We ran r2SCAN+rVV10 on TlAsSe3 (P21) and found that its total magnetic moment per atom is 0.0 μB/atom.
We ran r2SCAN+rVV10 on ScZr4Te8 (R-3m) and found that its modulus of rigidity is 31 GPa and its Young modulus is 77 GPa.
We ran derived from a search for surface states (r2SCAN+rVV10) on orthorhombic BiInTe (Pnma) and found that its fraction of the bulk semilocal band gap retained at the surface is 100 %.
We ran r2SCANh on BaLa7Ti8Sb8O48 (C2) (remark: the magnetic order is undecided) and found that its total magnetic moment per atom is 0.0 μB/atom.
When monoclinic BaMgP₂O₇ (P2₁/c) is calculated with r2SCAN, the total magnetic moment per atom is 0.0 μB/atom.
When a neutral copper vacancy in monoclinic Cu₂CdSiTeS₃ (Cm) is calculated with r2SCAN, the M_tot(with vacancy) − M_tot(pristine) is 0.00 μ_B.
We ran HSE06 with spin-orbit coupling where it matters, averaged at 300 K, over all directions on orthorhombic Ba₂CdSe₃ (Pnma) and found that its direction-averaged hole mass from HSE06 is 0.91 m_e.
When the (101̄) facet of monoclinic AgGe₃Te₄ (Pm) (sites: 1) is calculated with the study of adsorption in the RPA (on RPBE's orbitals and r2SCAN+rVV10's structures), the RPA adsorption energy of CO is 0.10 eV.
We ran r2SCAN on Bi3O3S (R-3) and found that its total magnetic moment per atom is 0.0 μB/atom.
When cubic Ni₂₀Zn₃B₆ (Fm3̄m) is calculated with r2SCAN, the total magnetic moment per atom is 0.0 μB/atom.
When the (0001) facet of rhombohedral Pd₃S₄ (R3̄m) (slab: large) is calculated with r2SCAN, the adsorption energy of OOH calculated with the r²SCAN functional is 4.238 eV.
We ran r2SCAN+U on a neutral oxygen vacancy in α-Co₂P₂O₇ (μ_O at the O-rich limit) and found that its ΔE_f is 4.4 eV.
We ran r2SCAN on hexagonal Ni₅Si₃ (P6₃/mcm) and found that its root mean square Fermi velocity is 3.84 10⁵ m/s, its plasma frequency along the a axis is 3.13 eV, its plasma energy along the b direction is 3.13 eV and its plasma frequency for light polarized along c is 4.36 eV.
When the (001) facet of orthorhombic Sr₃Pt₂Ga (Pnma) is calculated with r2SCAN, the electron work function is 2.9 eV.
We ran HSE06 on rhombohedral Ag₂Cd₃Cl₈ (R3̄m) and found that its calculated band-gap energy is 3.7 eV.
When tetragonal Rb₂NpO₄ (I4/mmm) is calculated with r2SCAN+U, the volumetric mass density is 6.01 g/cm^3.
We ran r2SCAN on the (301) surface of Ti4Ni4Ge7 (I4/mmm) (no spin) and found that its specific surface energy is 1.5 J/m^2.
We ran r2SCAN+rVV10 on tetragonal Lu₆Al₂C (P4/mmm) and found that its max. atomic moment is 0.17 μ_B, its μ_0M is 0.00 T, its modulus of the electron spin polarization P(E_F) is 0.00 % and its min(E_non-FM) − E_FM is -6 meV per magnetic atom.
When the (0001) surface of Zr5CuSb3 (P63/mcm) is calculated with r2SCAN, the specific surface energy is 1.5 J/m^2.
When monoclinic Na₃InS₃ (C2/c) is calculated with derived from HSE06, and from the study of self-trapping (r2SCAN+rVV10, with the carrier's self-interaction removed), with any spin-orbit correction, the calculated bandgap with any SOC correction, minus the depth of the hole polaron level is 2.20 eV.
We ran r2SCAN+rVV10 on monoclinic NdSb₃Se₆ (P2₁/m) and found that its modulus of rigidity is 13 GPa and its Young modulus is 35 GPa.
We ran r2SCAN on CdZnS2 (P-4m2) and found that its K_0 is 69 GPa.
We ran r2SCAN+rVV10 on tetragonal BaSnSb₂ (I4/mcm) and found that its formation energy per atom is -0.7 eV/atom.
When rhombohedral KZrS₂ (R3̄m) is calculated with r2SCAN+rVV10, the average volume per atom is 22 Å^3/atom.